Computed values

Within rev-vdW-DF2//r2SCAN+rVV10, bis(tert-butylimido)bis(dimethylamido)molybdenum adsorbed on a full inhibitor layer of bis(dimethylamino)dimethylsilane (bound by SiMe2(NMe2)2 + H* → SiC4H12N* + C2H7N; 1.8 per nm²) on amorphous Al2O3 with 7.2 OH per nm² (1.11 nm² cell) (remark: not checked against measurements; crowded by its periodic images; one patch of a glass that a learned potential made; the slab has a lower form) is found to have a molecular adsorption energy (negative if bound) of -0.57 eV.
Hf(NO3)4 adsorbed on Cu2O(100) with 5.6 bridging OH per 100 Å² (model for the native oxide on copper) (1.43 nm² cell) was studied in HSE06-D3(BJ)//r2SCAN+rVV10 (remark: not checked against measurements), where its molecular adsorption energy (negative if bound) equals -1.70 eV.
Within rev-vdW-DF2//r2SCAN+rVV10, tetrakis(ethylmethylamido)hafnium adsorbed on Ru(0001) + (2×2)-O_hcp at θ = 1/4 (1.01 nm² cell) (remark: not checked against measurements; crowded by its periodic images) is found to have a molecular adsorption energy (negative if bound) of -2.51 eV.
SiH3Cl adsorbed on SiOCH, modeled as methylated amorphous SiO2 with 2.8 Si-CH3 and 1.4 OH per nm² (1.45 nm² cell) was studied in rev-vdW-DF2//r2SCAN+rVV10 (remark: not checked against measurements; one patch of a glass that a learned potential made; the slab may have a lower form), where its molecular adsorption energy (negative if bound) equals -0.42 eV.
Tetrakis(dimethylamido)titanium adsorbed on a full inhibitor layer of (dimethylamino)trimethylsilane (bound by SiMe3(NMe2) + H* → SiC3H9* + C2H7N; 3.4 per nm²) on amorphous TiO2 with 4.1 OH per nm² (1.46 nm² cell) was studied in optB88-vdW//r2SCAN+rVV10 (remark: not checked against measurements; one patch of a glass that a learned potential made), where its molecular adsorption energy (negative if bound) equals -0.90 eV.
Within rev-vdW-DF2//r2SCAN+rVV10, tetrakis(dimethylamido)molybdenum adsorbed on a full inhibitor layer of acetylacetone (enol) (bound by Hacac → C5H7O2* + ½ H2; 2.7 per nm²), less one molecule per cell, on bare W(110) (1.48 nm² cell) (remark: not checked against measurements; it binds more strongly between the inhibitors; its electronic state is in doubt) is found to have a molecular adsorption energy (negative if bound) of -1.00 eV.
HfCl4 adsorbed on a full inhibitor layer of aniline (bound by aniline → C6H6N* + ½ H2; 4.5 per nm²) on bare TiN(100) (1.78 nm² cell) was studied in r2SCAN+rVV10 (remark: not checked against measurements), where its molecular adsorption energy (negative if bound) equals -0.38 eV.
Within optB88-vdW//r2SCAN+rVV10, MoOCl4 adsorbed on a full inhibitor layer of acetic acid (bound by AcOH → C2H3O* + O* + ½ H2; 3.9 per nm²) on clean Mo(110) (1.54 nm² cell) (remark: not checked against measurements) is found to have a molecular adsorption energy (negative if bound) of -1.81 eV.
Within HSE06-D3(BJ)//r2SCAN+rVV10, dichlorobis(cyclopentadienyl)hafnium adsorbed on H-passivated Si(100)-2×1 with each dimer atom bonded to one H (1.18 nm² cell) (remark: not checked against measurements) is found to have a molecular adsorption energy (negative if bound) of -0.75 eV.
(cyclopentadienyl)tris(dimethylamido)zirconium adsorbed on amorphous Si3N4 with surface densities of 4.3 NH2 and 4.3 NH per nm² (1.16 nm² cell) was studied in ωB97M-V//r2SCAN+rVV10 (remark: not checked against measurements; one patch of a glass that a learned potential made; the slab has a lower form), where its molecular adsorption energy (negative if bound) equals -1.22 eV.
Dichlorobis(cyclopentadienyl)hafnium adsorbed on a-MoO3 with 4.1 OH/nm² (Mo native oxide model) (1.46 nm² cell) was studied in HSE06-D3(BJ)//r2SCAN+rVV10 (remark: not checked against measurements; one patch of a glass that a learned potential made), where its molecular adsorption energy (negative if bound) equals -0.74 eV.
Within rev-vdW-DF2//r2SCAN+rVV10, H2O adsorbed on a full inhibitor layer of pyridine (bound by pyridine → C5H4N* + ½ H2; 4.7 per nm²) on clean Cu(111) (1.48 nm² cell) (remark: r2SCAN+rVV10 missed its lab check on layers' densities and losses) is found to have a molecular adsorption energy (negative if bound) of -0.27 eV.
Within optB88-vdW//r2SCAN+rVV10, MoO2Cl2 adsorbed on a full inhibitor layer of (dimethylamino)trimethylsilane (bound by SiMe3(NMe2) + H* → SiC3H9* + C2H7N; 2.7 per nm²), less one molecule per cell, on a-WO3 surface (4.1 OH nm⁻²) representing the native oxide of tungsten (1.46 nm² cell) (remark: not checked against measurements; one patch of a glass that a learned potential made) is found to have a molecular adsorption energy (negative if bound) of -0.82 eV.
Bis(cyclopentadienyl)ruthenium adsorbed on 4H-SiC(0001) surface with each outermost Si atom capped by a single H (0.98 nm² cell) was studied in HSE06-D3(BJ)//r2SCAN+rVV10 (remark: not checked against measurements; on the hexagonally stacked one of this polytype's two terraces), where its molecular adsorption energy (negative if bound) equals -0.54 eV.
Within rev-vdW-DF2//r2SCAN+rVV10, butanethiol adsorbed on wurtzite CoO(0001) with 5.7 bridging OH per nm² (a model of cobalt's native oxide) (1.40 nm² cell) (remark: not checked against measurements; includes a rearrangement of the surface; this method nearly closes the oxide's gap) is found to have a molecular adsorption energy (negative if bound) of -1.09 eV.
Trimethylindium adsorbed on a-HfO2 (6.7 OH/nm²) (1.19 nm² cell) was studied in ωB97M-V//r2SCAN+rVV10 (remark: not checked against measurements; one patch of a glass that a learned potential made), where its molecular adsorption energy (negative if bound) equals -1.26 eV.